r2SCAN+rVV10 predicts that the reaction F* + H* → HF(g) (recombinative desorption) at the two atoms of one dimer (Si-F and Si-H) on otherwise chlorine-terminated Si(001)-2×1 surface (calculated in a cell of 2.36 square nanometers) has a change in slab dipole per cell along the outward normal from before to after the step, once any volatile product has left of 0.04 e Å.

r2SCAN+rVV10 gives the reaction O-H* + GeF4 → O-GeF3* + HF (first ligand exchange) on OH-terminated α-cristobalite SiO₂(101) with 4.9 OH nm⁻² as single silanols (calculated in a cell of 1.63 square nanometers) a change in slab dipole per cell along the outward normal from before to after the step, once any volatile product has left of -0.06 e Å.

r2SCAN+rVV10 predicts that the etch step *Al + *OH + HI(g) → *Al-I + H2O(g) (HI turning OH into H2O) on AlN(0001), with OH on three in four of the top Al atoms and H2O on the rest (1.00 nm² cell) (remark: other bonds change too; the polar slab has an unscreened field; the surface is metastable, as it has a lower form) has a dipole moment change Δμz per cell (z pointing out of the surface, after minus before the step, any volatile product removed) of -0.14 e Å.

r2SCAN+rVV10 predicts that the etch step (*Ge)(*GeF)GeF2 + HF(g) → (*GeF)GeF3 + *GeH (HF breaking the Ge-Ge back bond; once the site has reacted with 1 F2) on F-terminated Ge(110) (one F per surface Ge atom) (computational cell spanning 1.36 nm² in the surface plane) has a Δμ⊥ per cell (initial surface → adsorbed products, outward positive) of -0.05 e Å.

r2SCAN+rVV10 gives the etch step (*N)SiF3 + HCl(g) + NH3(g) → *NH + NH3(g) + SiClF3(g) (HCl breaking the last Si-N back bond, with NH3 as the proton's relay; once the site has reacted with 2 HF) on β-Si3N4(0001) with 6.0 NH2 and 6.0 NH per nm² (1.50 nm² cell) a dipole moment change Δμz per cell (z pointing out of the surface, after minus before the step, any volatile product removed) of 0.37 e Å.